AuZr2 (I4/mmm); DFT (LDA); heat of formation: -0.4 eV atom⁻¹
rhombohedral ordered ZnSe0.4Te0.6 (No. 160); DFT-PBEsol; cell volume per atom: 26 Å3/atom